Simulation summary

ωB97M-V/SMD//B3LYP-D4 run on the aqueous oxidation of the Ge-Ge bond of Ge(OGeH3)2(GeH3)-GeH3 (a cluster model of germanium under its native oxide) by HO2⁻, 3 further explicit waters, etchant at 1 mol/L, multistep oxidation (remark: this method missed its lab check) finished: electronic energy change on forming the reactant complex from the isolated reactants = -49.6 kJ/mol, E_elec rel. to isolated reactants (INT, adduct) = -62.4 kJ/mol, electronic energy of the second transition state relative to the separated reactants (Ge-O forms, Ge-Ge breaks and O-O breaks) = 9.9 kJ/mol, electronic energy of the exit-channel complex relative to the separated-reactant asymptote = -434.3 kJ/mol
ωB97M-V/SMD//B3LYP-D4 run on the aqueous cleavage of the Si-N bond of Si(NH2)2(OH)-NHSiH3 (a cluster model of silicon nitride) by HF, 4 further explicit waters, etchant at 1 mol/L, associative path (remark: this method missed its lab check) finished: electronic energy change on forming the reactant complex from the isolated reactants = -75.4 kJ/mol, relative electronic energy of TS1 (Si–F bond forming, separated reactants = 0) = -57.7 kJ/mol, electronic energy of INT1 (adduct) relative to the isolated reactants = -125.1 kJ/mol, electronic energy ΔE of the second TS (transfer of H) measured from the separated reactants = -59.8 kJ/mol, E_elec rel. to isolated reactants (2nd intermediate, adduct) = -63.3 kJ/mol, electronic energy of the third transition state (2 hydrogen transfers) with respect to the isolated reactants = -54.8 kJ/mol
ωB97M-V/SMD//B3LYP-D4 run on Si–N bond cleavage in Si(NH2)2(OH)-N(SiH3)2 (a silicon nitride cluster model) by HF2⁻ with NH4⁺ in aqueous solution, associative reaction path, 1 M etchant as a preformed complex, 3 added explicit waters (remark: this method missed its lab check) finished: electronic energy change on forming the reactant complex from the isolated reactants = -63.4 kJ/mol, relative electronic energy of TS1 (Si–F bond forming, separated reactants = 0) = -39.4 kJ/mol, electronic energy of INT1 (adduct) relative to the isolated reactants = -108.3 kJ/mol, ΔE(TS2, 2 H transfers) relative to separated reactants = -52.0 kJ/mol, E_elec rel. to isolated reactants (2nd intermediate, adduct) = -93.5 kJ/mol, Eel(TS3, Si–F forming) − Eel(separated reactants) = -59.6 kJ/mol
ωB97M-V/SMD//B3LYP-D4 run on scission of the boron–oxygen bond of B(OH)F-OSi(OH)3, a cluster model of borosilicate glass, by a pair of HF molecules in water, associative reaction path, 1 M etchant as a preformed complex, 3 added explicit waters (remark: this method missed its lab check) finished: electronic energy change on forming the reactant complex from the isolated reactants = -42.3 kJ/mol, electronic energy of TS1 (B–F bond formation and H transfer) relative to the separated reactants = -28.2 kJ/mol, E_elec rel. to isolated reactants (INT, adduct) = -85.8 kJ/mol, electronic energy of the exit-channel complex relative to the separated-reactant asymptote = -103.6 kJ/mol
ωB97M-V/SMD//B3LYP-D4 run on Zn-O bond-breaking reaction between HF and Zn(OH)(H2O)2-OSn(OH)3 in water (model cluster for oxides of In, Ga, Zn or Sn, including IGZO and ITO), microsolvated by 3 extra waters, 1 mol/L etchant, metal binds the entering ligand first (remark: this method missed its lab check; includes the metal's uptake of water; the metal may hold too few waters; forms with a further bridge, which can be much lower, were left out) finished: electronic energy change on forming the reactant complex from the isolated reactants = -180.5 kJ/mol, electronic energy change from the isolated reactants to transition state 2 (Zn-O bond dissociation) = -159.4 kJ/mol
ωB97M-V/SMD//B3LYP-D4 run on Ga–N bond cleavage in Ga(OH)F(H2O)-NHGa(OH)2(H2O) (a cluster model of GaN) by OH⁻ in aqueous solution, 3 additional explicit water molecules, 1 M etchant, hydrolysis (remark: this method missed its lab check; includes the metal's uptake of water; the metal may hold too few waters; forms with a further bridge, which can be much lower, were left out) finished: electronic energy change on forming the reactant complex from the isolated reactants = -145.1 kJ/mol, relative electronic energy of the Ga–N cleavage transition state (separated reactants as zero) = -84.7 kJ/mol, electronic energy of the exit-channel complex relative to the separated-reactant asymptote = -150.6 kJ/mol
ωB97M-V/SMD//B3LYP-D4 run on Si-N cleavage reaction in silicon nitride wet etching by aqueous OH⁻ (model cluster SiF3-N(SiH3)2), 1 M etchant, no further explicit water, associative path (remark: this method missed its lab check; with so few waters the separated reactants lie too high, so the etchant seems too reactive) finished: electronic energy change on forming the reactant complex from the isolated reactants = -9.4 kJ/mol, E_elec rel. to isolated reactants (INT, adduct) = -186.9 kJ/mol, electronic energy ΔEel of the second TS (H transfer with rupture of the Si–N bond) referenced to the infinitely separated reactants = -74.3 kJ/mol, electronic energy of the exit-channel complex relative to the separated-reactant asymptote = -146.4 kJ/mol
ωB97M-V/SMD//B3LYP-D4 run on water-mediated cleavage of the Si-O bond of Si(CH2CH2CF3)(OH)2-OSiH3 in the aqueous phase (cluster stand-in for a low-k film or silane monolayer), in neat water with 3 additional explicit waters, associative route (remark: this method missed its lab check) finished: electronic energy change on forming the reactant complex from the isolated reactants = -41.2 kJ/mol, electronic energy of the first saddle point (Si–O bond making with 2 H transfers) relative to the separated-reactant asymptote = 37.6 kJ/mol, E_elec rel. to isolated reactants (INT, adduct) = 33.5 kJ/mol, electronic energy ΔEel of the second TS (H transfer with rupture of the Si–O bond) referenced to the infinitely separated reactants = 36.8 kJ/mol, electronic energy of the exit-channel complex relative to the separated-reactant asymptote = -24.5 kJ/mol
ωB97M-V/SMD//B3LYP-D4 run on H3PO4-induced rupture of the Si-O linkage in the Si(CH2NH2)(OH)2-OSiH3 cluster (a model of a low-k film or a silane monolayer) in aqueous solution, extra explicit waters: 3, etchant: 1 M, mechanism: associative (remark: this method missed its lab check) finished: electronic energy change on forming the reactant complex from the isolated reactants = -117.7 kJ/mol, relative electronic energy of TS1 (Si–O bond forming, separated reactants = 0) = -98.4 kJ/mol, E_elec rel. to isolated reactants (INT, adduct) = -108.6 kJ/mol, electronic energy ΔEel of the second TS (H transfer with rupture of the Si–O bond) referenced to the infinitely separated reactants = -65.6 kJ/mol, electronic energy of the exit-channel complex relative to the separated-reactant asymptote = -106.5 kJ/mol
ωB97M-V/SMD//B3LYP-D4 run on reaction of SiH(OH)2-SiH3 (a silicon cluster model) with H3O⁺ in water that hydrolyzes the Si–Si bond, reactants plus 3 explicit H2O, etchant conc. 1 M, direct non-adduct route (remark: this method missed its lab check; probably too high, as the hydronium must stay beside the bond) finished: electronic energy change on forming the reactant complex from the isolated reactants = -34.7 kJ/mol, electronic energy of the transition state relative to the separated reactants (Si-O forms, Si-Si breaks and 3 H transfers) = 77.2 kJ/mol, electronic energy of the exit-channel complex relative to the separated-reactant asymptote = -138.0 kJ/mol